With r2SCAN+rVV10, we obtain for octafluorocyclobutane adsorbed on fluorinated bixbyite In2O3(111), with 3.4 bridging F per nm² (coverage 0.56 per nm², intact) a substrate deformation energy E_def,sub of 0.01 eV, an E_def(adsorbate) of 0.02 eV, an interaction energy of the deformed adsorbate and surface of -0.64 eV and a change in nonlocal dispersion energy on adsorption of -0.35 eV.

Calculations on the second reaction intermediate of aqueous-phase cleavage of MoO2(OH)-OMoO2OH, a MoO3 cluster model, at the Mo-O bond by HF accompanied by H3O⁺ (3 further explicit waters, etchant at 1 mol/L, its parts already together, a path on which the metal first binds the new group; at this point: with the bond whole and a new group other than water on the metal) with ωB97M-V/SMD//B3LYP-D4 yield a Wiberg bond index of the Mo–O bond to the leaving group of 0.49.

Calculations on the magnesium–vacancy complex (MgB–VN) in B1 N1 (F-43m, No. 216) (charge -1, spin 1/2, about Cs symmetry, nucleus: B with 4 N at 1.54 to 1.57 Å, 2.45 Å from the atom with the most spin, mean of 2 alike) with DFT-HSE06 (remark: in a test radical the isotropic part was over 25% off the all-electron value) yield a smallest-magnitude principal value of the ¹¹B hyperfine tensor of 17.4 MHz, a ¹¹B principal hyperfine component A_2 (intermediate in magnitude) of 18.0 MHz, a principal ¹¹B hyperfine coupling constant with the largest absolute value of 23.8 MHz and a part of the ¹¹B hyperfine constant a_iso due to core-electron spin polarization of -1.57 MHz.

With LAK on r2SCAN geometries, we obtain for an O atom (bonded to 2 In and 1 Ga; 2.31 Å from the defect) at interstitial H (charge -1; as a hydroxyl; nearest metals Ga at 2.6 Å, In at 2.7 Å, In at 2.9 Å, In at 2.9 Å and Ga at 2.9 Å) in amorphous In-Ga oxide (In:Ga = 1:1) (remark: such values missed their lab check; a learned potential made the glass; metals trap two of the electrons, and in HSE06 such forms are almost never as stable as charge +1) a ¹⁷O C_Q of 5.49 MHz.

Calculations on Al on Mg's site next to a vacancy of Mg in MgO (Fm-3m) (charge +1, spin 1, about C2v symmetry, nucleus: Al with 6 O at 1.91 to 2.05 Å, part of the defect, 3.58 Å from the atom with the most spin) with DD-PBE0 on HSE06 geometries yield a ²⁷Al quadrupolar coupling constant of -1.80 MHz and a Voronoi spin population of the atom of -0.001 electrons.

With DD-PBE0 on r2SCAN geometries, we obtain for an La atom dissolved interstitially in amorphous Nb2O5 (defect charge +3, E_F at mid-gap, mean over cells (lowest-energy site in each)) (remark: not checked against measurements; a learned potential made the glass; the glass settled further in some cells) an E_sol vs. isolated La atom of -13.01 eV.

With DFT-r2SCAN, we obtain for the potassium–hydrogen complex (K_{Sn}–H_{i}) in alpha-SnO (charge 0, C1 but nearly Cs symmetry, local vibrational mode: the 2nd highest of 3, a bend or wag of H across its bond to O) (remark: the structure may be metastable in r2SCAN) a harmonic wavenumber of 1030 cm⁻¹ and an ω_harm (defect H → D) of 734 cm⁻¹.

Calculations on a Si atom (in SiH3; bonded to 3 H, and to O of the surface) of reacted Si2H6 (split into SiH3 (on Si) and H4OSi (with OH from the slab, with no bond to the surface)) on Si0.5Ge0.5(100) surface with OH bound to the Si atom and H to the Ge atom of each dimer, on alternating sides of the row (adsorbed at a surface density of 0.82 × 10¹⁴ per cm²) with PBEsol ΔSCF on r2SCAN+rVV10 geometries (remark: its lab check passed, but had no case like this; one random arrangement of the alloy; other products may be lower) yield a Si 2p3/2 binding energy (referenced to the vacuum level of the adsorbate-free surface, calibrated to one measured line) of 106.41 eV and a silicon 2p3/2 core-electron binding energy shift (ΔCEBE) from the same level in the substrate of 2.65 eV.

With r2SCAN+rVV10, we obtain for a slab model of the antipolar orthorhombic Pbca Hf0.5Zr0.5O2 (001) surface (free-standing, 6 cation layers) (indices based on a 10.0 × 5.2 × 5.1 Å unit cell, alternating Hf/Zr layers, 2 substitution(s) of 2 F for one O per 53 Å² on each side) (remark: not checked against measurements; the bare film is only metastable) an energy of the exchange reaction between the bare film and HF, evolving H2O, per O replaced by 2 F (negative if exothermic) of -3.235 eV and an IP − IP_bare (each from the bulk valence band edge and averaged over both faces) of 1.14 eV.

Calculations on Si on Hf's site next to interstitial O in HfO2 (Pca21) (charge +1, spin 1/2, about C1 symmetry, nucleus: O with 4 Hf at 2.10 to 2.27 Å, 3.47 Å from the atom with the most spin) with PBEsol on HSE06 geometries (remark: the electron may be partly the host's own) yield an isotropic hyperfine parameter a for ¹⁷O of -7.65 MHz, an A_dip(¹⁷O) (A∥ = A_iso + 2A_dip) of -7.47 MHz, a ¹⁷O quadrupole coupling constant of -1.30 MHz and a Voronoi spin population of the atom of 0.045 electrons.

With DFT-r2SCAN, we obtain for substitutional niobium on the hafnium site (NbHf) in C1 Hf1 (Fm-3m, No. 225) (remark: not checked against measurements) a Nb impurity formation energy, referenced to bulk Nb and bulk Hf of 0.63 eV.

With harmonic transition-state theory on r2SCAN+rVV10//rev-vdW-DF2, we obtain for the loss of one H atom from adsorbed SiH4 to the Rh(111) surface, leaving SiH3* and H*, at a fluorine precoverage of 11.9 atoms per nm² (A = 1.01 nm²) (remark: the same calculation in rev-vdW-DF2 missed its lab check on clean surfaces' barriers; it may split as it lands; the slab's lower magnetic state isn't used) a log10 k_fwd (s⁻¹) at 200 °C of 6.8, a log10 k_fwd (s⁻¹) at 300 °C of 7.8 and a log10 k_fwd (s⁻¹) at 400 °C of 8.6.

Calculations on an In vacancy near the interface of Al2O3 on In-terminated InP(001) (3.5 Å into the InP from interface 1, the upper cation-terminated (001) face of InP against Al2O3, at a site bonded to 4 P, Fermi level at the VBM of InP, against tetragonal In) with DFT-HSE06 (remark: one site in one model; a hybrid's energy for a metal is a doubtful reference; not checked against measurements) yield a ΔH_f (q = -2) of 5.78 eV and a ΔH_f (q = -3) of 6.86 eV.

With r2SCAN+rVV10//rev-vdW-DF2, we obtain for the reaction CH3OH* → CH3O* + H* on Ir(211) precovered with 1.6 (EtCp) per nm² (1.82 nm² cell) (remark: the same calculation in rev-vdW-DF2 missed its lab check on clean surfaces' barriers; the clean surface's cell may differ in width) a coverage-induced shift of the transition-state energy from its clean-surface value, both relative to the gas phase of -0.01 eV.

With LAK on r2SCAN geometries, we obtain for a Zn atom (bonded to 4 O; 3.29 Å from the defect) at an O vacancy (charge +2; the missing O was bonded to 2 Ga and 1 Zn; nearest metals Ga at 1.6 Å, Ga at 2.0 Å, Zn at 2.4 Å, Ga at 3.3 Å and Zn at 3.3 Å) in amorphous In-Ga-Zn oxide (In:Ga:Zn = 1:3:6) (remark: such values missed their lab check; a learned potential made the glass; includes a lasting rearrangement of the glass) a C_Q (e²qQ/h) of ⁶⁷Zn of 30.8 MHz.

With optB86b-vdW on r2SCAN geometries, we obtain for vacancy-mediated beryllium diffusion in C1 Nb1 (Fm-3m, No. 225) (Nb-substitutional, in a pair with V_Nb, rich limits at Δμ_i = 0 or zero vacancy formation energy, whichever is reached first, without other compounds) (remark: the same calculation in r2SCAN missed its lab check; diffusion in real samples may be far faster) an activation energy for diffusion including vacancy formation in the niobium-rich limit of 6.81 eV and an activation energy for diffusion including vacancy formation in the carbon-rich limit of 6.69 eV.